pristine AlN(10-10), surface Al atom (bonded to 3 N, and to N of the adsorbate; level with the adsorbate-free surface's top heavy atom; one of 2 alike) beside reacted SiMe2(NMe2)2 (split into C4H12NSi (on Al and N) and C2H6N (on Al)), surface concentration Γ = 1.08 nm⁻²; HSE06 ΔSCF on r²SCAN+rVV10 geometries (remark: its lab check passed, but had no case like this; other products may be lower); Al 2p3/2 core-level shift with respect to the substrate line 0.13 eV
pristine RuAl(110), surface Al atom (bonded to 6 Ru and 3 Al, and to C and S of the adsorbate; 0.2 Å below the adsorbate-free surface's top heavy atom) beside reacted thiophene (rearranged), surface concentration Γ = 1.00 nm⁻²; r²SCAN ΔSCF on r²SCAN+rVV10 geometries (remark: its lab check passed, but had no case like this; other products may be lower); Al 2p3/2 core-level shift with respect to the substrate line 0.57 eV; initial-state component of the Al 2p3/2 binding energy shift with respect to the substrate line 0.54 eV; final-state relaxation term in BE(Al 2p3/2) − BE(substrate Al 2p3/2) 0.03 eV
pristine α-Al2O3(0001), surface Al atom (bonded to H and 3 O; 0.7 Å above the adsorbate-free surface's top heavy atom) beside reacted SiH2I2 (split into SiH (on O), H (on Al) and 2 × I (on Al)), surface concentration Γ = 0.73 nm⁻²; HSE06 ΔSCF on r²SCAN+rVV10 geometries (remark: its lab check passed, but had no case like this; other products may be lower); Al 2p3/2 core-level shift with respect to the substrate line -0.92 eV
bare NiAl(110), surface Al atom (bonded to 6 Ni and 4 Al, and to C of the adsorbate; level with the adsorbate-free surface's top heavy atom; one of 2 alike) beside intact adsorbed CF, coverage 1.08 per nm²; PBEsol ΔSCF on r²SCAN+rVV10 geometries (remark: its lab check passed, but had no case like this; at best metastable, as a reacted form is lower); Al 2p3/2 core-level shift with respect to the substrate line 0.13 eV